Calculated properties

formula, symmetry, theory, result
Ce2TcNi3Si4, P-4m2, r2SCAN, Ni–Si nearest-neighbor distance 2.33 Å; Tc–Si nearest-neighbor distance 2.39 Å; Ce–Si nearest-neighbor distance 3.09 Å
hcp samarium, -, r2SCAN, Sm–Sm nearest-neighbor distance 3.63 Å
Be8ReMo3, P3m1, r2SCAN, Be–Be nearest-neighbor distance 2.16 Å; Mo–Be nearest-neighbor distance 2.57 Å; Re–Be nearest-neighbor distance 2.58 Å
ZnPtRhY, F-43m, r2SCAN, Rh–Zn nearest-neighbor distance 2.81 Å; Y–Pt nearest-neighbor distance 2.81 Å; Y–Rh nearest-neighbor distance 2.81 Å
AlMgRbF6, Imma, r2SCAN, Al–F nearest-neighbor distance 1.79 Å; Mg–F nearest-neighbor distance 1.95 Å; Rb–F nearest-neighbor distance 2.90 Å
C8H17N5O5Zn, C2, r2SCAN+rVV10, O–H nearest-neighbor distance 0.98 Å; C–H nearest-neighbor distance 1.09 Å; C–O nearest-neighbor distance 1.24 Å; N–N nearest-neighbor distance 1.30 Å; C–N nearest-neighbor distance 1.33 Å; Zn–O nearest-neighbor distance 1.97 Å
AlPd4Mg5, P4/mmm, r2SCAN, Mg–Pd nearest-neighbor distance 2.69 Å; Mg–Al nearest-neighbor distance 2.90 Å
GaSbF6, C2/m, r2SCAN, Ga–F nearest-neighbor distance 1.89 Å; Sb–F nearest-neighbor distance 2.20 Å